* matlockite-type barium hydride chloride, (100) facet, d_slab = 4.4 Å: HSE06 ionization potential 6.4 eV
* chalcopyrite copper gallium diselenide, (110) facet, d_slab = 7.9 Å: PBE+D3(BJ) ionization potential 5.1 eV